Simulation summary

Crystal	Symmetry	Theory	Result
Sr3UO6	P21/c	DFT (PBE)	calculated direct band gap 2.26 eV
NaSnP	P6_3mc	vdW-DF3-opt2	ΔHf -0.3 eV atom⁻¹
TiTa2Tc	P4mm	r2SCAN+rVV10	ρ_calc 12.80 g/cm^3; formation energy with respect to competing phases 63 meV atom⁻¹; atomisation energy per atom 7.33 eV atom⁻¹; DOS(EF) 0.96 per eV per atom
SrHfF6	P-31c	HSE06 hybrid DFT	calculated Eg 9.4 eV
CuHgO2	I4_1/a	r2SCAN meta-GGA	ρ_calc 9.53 g/cm^3; formation energy with respect to competing phases 40 meV atom⁻¹; atomisation energy per atom 3.05 eV atom⁻¹
NaYSn	P6_3/mmc	optB86b-vdW	net magnetization 0.0 μB per atom
FeGaCrO6	I2_12_12_1	DFT (PBE)	net magnetization 0.0 μB per atom
CaNi2Ge2	I4/mmm	DFT (PBEsol)	ρ_calc 6.26 g/cm^3; DOS(EF) 0.60 per eV per atom
AgYTe2	P-421m	HSE06 hybrid DFT	calculated Eg 1.5 eV
K3MgNi2F9	P4/mmm	r2SCAN+U	ΔHf -3.0 eV atom⁻¹
BaIn2SnS6	C2/m	DFT (PBE)	average volume per atom 28 A^3/atom
RbSrCl3	I4mm	r2SCAN+rVV10	average volume per atom 28 A^3/atom
YNi12B6	R-3m	r2SCAN meta-GGA	ΔHf -0.4 eV atom⁻¹
Lu2Ir3Ge	P6_3/mmc	r2SCAN meta-GGA	ΔHf -0.9 eV atom⁻¹
La2CdO4	C2/m	r2SCAN meta-GGA	calculated Eg 2.8 eV
LaPd2Ga	Cmcm	DFT (PBE)	net magnetization 0.0 μB per atom